When the barium titanium niobium oxide Ba₂TiNbO₆ (space group #123) (+1.12% shear strain between [100] and [001]) is calculated with r2SCAN+rVV10, the calculated band gap is 0.00 eV.
When AlPO₂Se₂ (space group #1) is calculated with DFT (r2SCAN), the calculated band gap is 2.89 eV.